Computed values

PBEsol on r2SCAN geometries run on ZnSe [F-43m], intrinsic stacking fault (ISF) on (111), 3% tensile strain normal to the plane, including the work done against the constant normal stress (remark: not checked against measurements) finished: planar fault energy = 13.5 mJ/m²
r2SCAN+rVV10 run on bare Ru(0001) surface, isopropoxodimethylaluminium adsorbed on a full inhibitor layer of butanethiol (bound by BuSH → C4H9S* + ½ H2; 5.7 per nm²), less one molecule per cell,, in-plane cell area 1.57 nm² finished: minimum Al(molecule)–H(inhibitor) distance = 3.18 Å, z(Al, precursor) − z(top heavy atom, undisturbed layer) = 1.3 Å, sum of the Bader net atomic charges over the adsorbed molecule = 0.01 e
B2GP-PLYP-D3(BJ)//ωB97X-D3(BJ) run on gas-phase dissociative ionization e⁻ + GaF3(thf) → GaF3 + THF⁺ + 2 e⁻, thf: tetrahydrofuran (remark: not checked against measurements) finished: reaction threshold energy from thermochemistry at 0 K = 10.82 eV
DFT-HSE06 run on HfZrO4 [Pc], O monovacancy, O site, 2 Hf + 1 Zr neighbours at a mean 2.11 Å, net moment 0 μB at charge +2 and 1 μB at charge +1 (remark: the host also self-traps holes; such barriers missed their lab check, and real ones can be far lower) finished: classical barrier for hole capture at charge state +1 (configuration-coordinate diagram) = 1.75 eV, Marcus hole-capture barrier, q = +1 = 1.44 eV
ωB97M-V//ωB97X-D3(BJ) run on gas-phase dissociative ionization e⁻ + pyrrolidine → C4H8N⁺ (SMILES [CH]1CCCN1) + H + 2 e⁻ finished: reaction threshold energy from thermochemistry at 0 K = 9.02 eV
harmonic transition-state theory on rev-vdW-DF2 run on cleavage of adsorbed CH2CHCHC into adsorbed CHCHCHC and one H adatom on the Si-terminated (021) face of TiSi2 in the C49 structure (lattice constants ordered a < c < b) (remark: this method missed its lab check on barriers) finished: decadic logarithm of the forward rate coefficient in s⁻¹ at 200 °C = 5.2, decadic logarithm of the forward rate coefficient in s⁻¹ at 300 °C = 6.6, decadic logarithm of the forward rate coefficient in s⁻¹ at 400 °C = 7.6, common logarithm of the rate constant of the back reaction in s⁻¹ per site, at 300 °C and unit coverages = 6.1
HSE06 on r2SCAN+rVV10 geometries run on Hf0.5Zr0.5O2 with the monoclinic P21/c structure and dual cation substitution by Gd (3.12%) and Ta (3.12%), unstressed, disorder represented by a single Hf15Zr15GdTaO64 quasirandom cell (remark: not checked against measurements; 4f levels left out) finished: shift of the highest occupied level from its position in the polar Pca2_1 phase, using anion alignment = 0.00 eV, conduction band minimum relative to that of the polar Pca21 phase (aligned at the anions) = -0.11 eV
ωB97M-V//ωB97X-D3(BJ) run on the gas-phase dissociation GeCl2(thf)⁻ (in loosely held pieces) → GeCl2⁻ + THF, thf: tetrahydrofuran (remark: not checked against measurements) finished: dissociation energy at 0 K = 0.35 eV
transition-state theory on HSE06-D3(BJ)//r2SCAN+rVV10 run on amorphous TiO2 with 4.1 OH per nm², tricarbonyl(trimethylenemethane)ruthenium adsorbed on a full inhibitor layer of (dimethylamino)trimethylsilane (bound by SiMe3(NMe2) + H* → SiC3H9* + C2H7N; 3.4 per nm²), less one molecule per cell,, 1.46 nm² cell, gas at 10 Pa (remark: not checked against measurements; one patch of a glass that a learned potential made; with estimated vibrations) finished: log10 of the equilibrium fractional coverage by the intact molecule at 250 °C, ignoring reactions = -8.0
DFT-r2SCAN run on orthorhombic Pca2_1 HfO2 with Y and Sc on 3.12% and 3.12% of the cation sites and compensating V_O on 1.56% of the O sites, fully relaxed at zero stress, one Hf30YScO63 special quasirandom structure, uniform switching path that exchanges the polar and spacer layers (remark: not checked against measurements; another path to the same state is lower) finished: polarisation switching barrier = 73.1 meV per formula unit
r2SCAN+rVV10 run on B-doped wurtzite Al0.75Sc0.25N with B on 8.33% of cation sites, film orientation (0001), -1% biaxial strain, Al32Sc12B4N48 simulation cell, one quasi-random structure (remark: not checked against measurements) finished: open-circuit LA velocity along c, vL^D = 9.55 km s⁻¹
optB88-vdW//r2SCAN+rVV10 run on a-HfO2 with an OH site density of 6.7 sites/nm², reaction O-[C3H7Cl2Si]* + Hf(NMe2)4 → O-Hf(NMe2)3* + [C3H7Cl2Si]NMe2* (Hf(NMe2)4 = tetrakis(dimethylamido)hafnium) at a full inhibitor layer of trichloro(propyl)silane (bound by Si(nPr)Cl3 + H* → SiC3H7Cl2* + HCl; 2.5 per nm²), in-plane cell area 1.19 nm² (remark: not checked against measurements; one patch of a glass that a learned potential made; other bonds change too) finished: ΔE, separated reactants → adsorbed products = -0.41 eV
optB88-vdW//rev-vdW-DF2 run on decomposition of adsorbed SiClN(C(CH3)(NCH(CH3)2))(CH(CH3)2) to adsorbed N,N'-diisopropylacetamidinate and adsorbed SiCl on the Ni termination of δ-Ni2Si(100) (indexed with b < a < c), iPr-amd: N,N'-diisopropylacetamidinate (remark: the same calculation in rev-vdW-DF2 missed its lab check) finished: intrinsic activation energy of the surface step, from the adsorbed reactant = 0.64 eV
HSE06 on r2SCAN geometries run on InGaZnO4 in a low-density amorphous state at 4.75 g/cm³, In atom (bonded to 5 O; 2.20 Å from the defect) at an O vacancy holding one H (charge -1; as H on metal; the missing O was bonded to 3 In; nearest metals In at 2.0 Å, In at 2.2 Å, In at 2.3 Å, Ga at 3.2 Å and Zn at 3.6 Å) (remark: such values missed their lab check, which had only other elements; a learned potential made the glass; it may ionize in a larger cell; metals trap two of the electrons, and in HSE06 such forms are almost never as stable as charge +1) finished: QCC C_Q for In-115 = 355 MHz
DD-PBE0 on HSE06 geometries run on C [Fd-3m], substitutional Cu atom, charge -1, spin 1, about C2v symmetry, nucleus: Cu with 8 C at 1.76 to 2.49 Å, part of the defect and with the most spin (remark: not checked against measurements) finished: copper-63 quadrupolar coupling constant = 108 MHz
r2SCAN+rVV10 run on α-cristobalite SiO2(101) with 4.9 single silanols per nm², etch step (*O)3Si(CH3) + HCl(g) → (*O)2SiCl(CH3) + *OH (HCl breaking the Si-O back bond), 1.63 nm² cell finished: shift in the cell's outward dipole moment in the adsorbed-product state, referenced to the surface before the step = -0.31 e Å